DFT results

Within MACE-MPA-0 (machine-learned potential), NbIrSi [P-62m] is found to have a softest optical mode frequency at q = 0 (negative if unstable) of 79.79 1/cm.
CuSc4AlTe8 [P-42m] was studied in PET-OMat-S (machine-learned potential), where its softest optical mode frequency at q = 0 (negative if unstable) equals 12.94 1/cm.
BaPb2Ta2O8 [R3m] was studied in DFT-PBEsol, where its softest optical mode frequency at q = 0 (negative if unstable) equals -54.98 1/cm, its orientationally averaged electronic relative permittivity ε_r,∞ equals 4.601, its n_avg (long-wavelength limit, mean over directions) equals 2.145 and its linear birefringence (e-ray index minus o-ray index) equals 0.010.
Within MACE-MPA-0 (machine-learned potential), In3NiAl3Ge2 [P-62m] is found to have a softest optical mode frequency at q = 0 (negative if unstable) of 60.82 1/cm.
AuCuSO [R3m] was studied in MACE-MPA-0 (machine-learned potential), where its softest optical mode frequency at q = 0 (negative if unstable) equals -97.13 1/cm.
RuFe2AlC [P4/mmm] was studied in MACE-MPA-0 (machine-learned potential), where its softest optical mode frequency at q = 0 (negative if unstable) equals 48.00 1/cm.
Within DFT-PBEsol, ordered Sr2Zn0.5Cd0.5Si2OS6 [P-4] is found to have a softest optical mode frequency at q = 0 (negative if unstable) of 41.55 1/cm, an orientationally averaged electronic relative permittivity ε_r,∞ of 4.661, a n_avg (long-wavelength limit, mean over directions) of 2.159 and a linear birefringence (e-ray index minus o-ray index) of 0.074.
Within hybrid DFT (HSE06), Cu2NiSn [P4/mmm] (under uniaxial strain of -4.5% in the [110] direction) is found to have a softest optical mode frequency at q = 0 (negative if unstable) of 113.2 1/cm.
Within DFT (LDA), InAuSb [F-43m] is found to have a softest optical mode frequency at q = 0 (negative if unstable) of 100.4 1/cm.
Within DFT-PBEsol, AuZnGa2 [Cmcm] is found to have a softest optical mode frequency at q = 0 (negative if unstable) of 49.93 1/cm.
ordered HgTe0.5S0.5 [P4/mmm] was studied in PET-OMat-S (machine-learned potential), where its softest optical mode frequency at q = 0 (negative if unstable) equals -47.70 1/cm.
MnFe2Ni8 [C2/m] was studied in PET-OMat-S (machine-learned potential), where its softest optical mode frequency at q = 0 (negative if unstable) equals 139.3 1/cm.
Within AM05, Ag5Cu [P4/mmm] is found to have a softest optical mode frequency at q = 0 (negative if unstable) of 68.46 1/cm.
Pb2NbIrO6 [Fm-3m] was studied in SevenNet-l3i5 (machine-learned potential), where its softest optical mode frequency at q = 0 (negative if unstable) equals -81.63 1/cm.
Fe5RhPd2 [I4/mmm] was studied in MACE-MPA-0 (machine-learned potential), where its softest optical mode frequency at q = 0 (negative if unstable) equals 50.83 1/cm.
Within PET-OMAD-S (machine-learned potential), Ta6V2Pt [Immm] is found to have a softest optical mode frequency at q = 0 (negative if unstable) of 67.31 1/cm.
UFe3B2 [P6/mmm] ((0001) biaxial strain, ε = +1.5%) was studied in DFT (r2SCAN), where its softest optical mode frequency at q = 0 (negative if unstable) equals -32.61 1/cm.
Within rev-vdW-DF2, ordered Hg0.5Cd0.5S0.5Te0.5 [R3m] ((0001) biaxial strain, ε = +1%) is found to have a softest optical mode frequency at q = 0 (negative if unstable) of 14.72 1/cm.
InN ((0001) biaxial strain, ε = +2.25%) was studied in DFT (LDA), where its softest optical mode frequency at q = 0 (negative if unstable) equals 89.04 1/cm.
Within MACE-MPA-0 (machine-learned potential), Ru2NiSi2 [P3m1] is found to have a softest optical mode frequency at q = 0 (negative if unstable) of 72.80 1/cm.
Pd8Ga2Bi [C2/m] was studied in SevenNet-0 (machine-learned potential), where its softest optical mode frequency at q = 0 (negative if unstable) equals 47.86 1/cm.
Y2CoRu2 [Immm] was studied in DFT-PBEsol, where its softest optical mode frequency at q = 0 (negative if unstable) equals 76.94 1/cm.
Within SevenNet-0 (machine-learned potential), K2CdSi [Cmcm] is found to have a softest optical mode frequency at q = 0 (negative if unstable) of 51.61 1/cm.
Within DFT-PBEsol, KCaPO4 [P21/c] is found to have a softest optical mode frequency at q = 0 (negative if unstable) of 36.69 1/cm, an orientationally averaged electronic relative permittivity ε_r,∞ of 2.437 and a n_avg (long-wavelength limit, mean over directions) of 1.561.
Within PET-OMat-S (machine-learned potential), La8P3NS3 [R-3m] is found to have a softest optical mode frequency at q = 0 (negative if unstable) of 76.78 1/cm.
C4H5N3O2 [P1] (at 6 GPa) was studied in HSE06+D3(BJ), where its softest optical mode frequency at q = 0 (negative if unstable) equals 119.3 1/cm.
Within PET-MAD-S 1.6 (machine-learned potential), Al5NPAs3 [R3m] is found to have a softest optical mode frequency at q = 0 (negative if unstable) of 59.07 1/cm.
Co4CuAl5 [P4/mmm] was studied in PET-OMat-S (machine-learned potential), where its softest optical mode frequency at q = 0 (negative if unstable) equals 96.51 1/cm.
Within HISS, KBiF6 [R-3] is found to have a softest optical mode frequency at q = 0 (negative if unstable) of 62.47 1/cm.
Ta5Pb2C3 [R-3m] was studied in PET-OMAD-S (machine-learned potential), where its softest optical mode frequency at q = 0 (negative if unstable) equals 31.08 1/cm.
Within MACE-MPA-0 (machine-learned potential), V3NbMn4 [Pmmm] is found to have a softest optical mode frequency at q = 0 (negative if unstable) of 116.0 1/cm.
Within DFT-PBEsol, LiP3O8 [C2/m] is found to have a softest optical mode frequency at q = 0 (negative if unstable) of -119.2 1/cm, an orientationally averaged electronic relative permittivity ε_r,∞ of 2.640, a threshold energy for strong absorption (10 per micrometer) of 6.511 eV, an optical reflectance for 589 nm light of 6.630 %, an optical constant n at 589 nm of 1.694 and an extinction coefficient k at 589 nm of 0.000.